1. magnesium mercury selenide MgHg$_2$Se$_3$ (space group Imm2), Li replacing Hg (LiHg): r2SCAN+rVV10 with HSE06 band edges transition level above valence band (0/-1) 0.03 eV, transition level below conduction band (0/-1) 0.94 eV